Calculations on a-WSi2 (from a melt-quench simulation) with PBEsol (remark: not fully relaxed; a learned potential made the glass) yield a typical nearest-neighbor distance r_NN among W atoms of 2.90 angstrom, a characteristic distance from W to its nearest Si neighbour of 2.47 angstrom and a typical nearest-neighbor distance r_NN among Si atoms of 2.46 angstrom.